Calculated properties

r2SCAN+rVV10 with the gap of HSE06, with independent particles predicts that α-cobalt(II) iodide [P-3m1] has a k_film(365 nm) of 0.38 and a film n at 365 nm of 2.59.

r2SCAN+U with the gap of HSE06, with independent particles gives Cu1 O6 Tb3 [P-1] a k_film(365 nm) of 0.84 and a film n at 365 nm of 2.37.

r2SCAN, with independent particles gives C2 Hf1 Nb1 [I41/amd] a k_film(365 nm) of 1.84 and a film n at 365 nm of 3.50.

r2SCAN, with independent particles predicts that Au3 La1 Si2 [P6/mmm] has a k_film(365 nm) of 2.44 and a film n at 365 nm of 2.33.

r2SCAN with the gap of HSE06, with independent particles gives O6 Ru1 Sr2 Ta1 [P21/c] a k_film(365 nm) of 0.01 and a film n at 365 nm of 2.10.

r2SCAN, with independent particles gives B35 iron germanide a k_film(365 nm) of 2.27 and a film n at 365 nm of 2.75.

r2SCAN+U with the gap of HSE06, with independent particles gives CaNiSi2O6 clinopyroxene a k_film(365 nm) of 0.00 and a film n at 365 nm of 1.76.

r2SCAN+U with the gap of HSE06, with independent particles predicts that monoclinic vanadium sesquioxide has a k_film(365 nm) of 0.66 and a film n at 365 nm of 2.41.

r2SCAN with the gap of HSE06, with independent particles predicts that O7 Sc2 Zr2 [C2/m] has a k_film(365 nm) of 0.00 and a film n at 365 nm of 2.01.

r2SCAN, with independent particles predicts that Pd16B3 [C2/c] has a k_film(365 nm) of 2.42 and a film n at 365 nm of 1.77.

r2SCAN, with independent particles predicts that Co4 Ge7 Sc4 [I4/mmm] has a k_film(365 nm) of 2.16 and a film n at 365 nm of 2.95.

r2SCAN+rVV10, with independent particles predicts that Cu1 Zn5 [P-62m] has a k_film(365 nm) of 4.39 and a film n at 365 nm of 1.43.

r2SCAN+rVV10, with independent particles predicts that MAX-phase Ti2GaN has a k_film(365 nm) of 2.28 and a film n at 365 nm of 2.30.

r2SCAN, with independent particles gives Hf4 In1 N3 [P63/mmc] a k_film(365 nm) of 2.32 and a film n at 365 nm of 1.63.

r2SCAN, with independent particles predicts that Li2Au6Ga [P42/mnm] has a k_film(365 nm) of 2.21 and a film n at 365 nm of 1.53.

r2SCAN, with independent particles predicts that Sc5N4 [I4/m] has a k_film(365 nm) of 1.06 and a film n at 365 nm of 2.84.

r2SCAN+U with the gap of HSE06, with independent particles predicts that CuGa2O4 (copper(II) gallate) [I41/amd] has a k_film(365 nm) of 0.26 and a film n at 365 nm of 2.27.

r2SCAN, with independent particles predicts that C2 Hf1 Ta3 [P3m1] has a k_film(365 nm) of 2.27 and a film n at 365 nm of 2.91.

r2SCAN with the gap of HSE06, with independent particles gives Ni3TeO6 (nickel orthotellurate) [R3] a k_film(365 nm) of 0.00 and a film n at 365 nm of 2.44.

r2SCAN, with independent particles predicts that Ga3 Os1 U1 [Pm-3m] has a k_film(365 nm) of 2.35 and a film n at 365 nm of 3.03.

r2SCAN, with independent particles gives Bi1 O2 Pr2 [I4/mmm] a k_film(365 nm) of 0.77 and a film n at 365 nm of 3.02.

r2SCAN+rVV10, with independent particles gives Tl2PdSe2 [Pbam] a k_film(365 nm) of 2.17 and a film n at 365 nm of 2.87.

r2SCAN, with independent particles predicts that PuFeAl [P-62m] has a k_film(365 nm) of 2.73 and a film n at 365 nm of 2.32.

r2SCAN+rVV10, with independent particles gives Bi1 Sc4 Te3 [I4/mmm] a k_film(365 nm) of 1.49 and a film n at 365 nm of 2.68.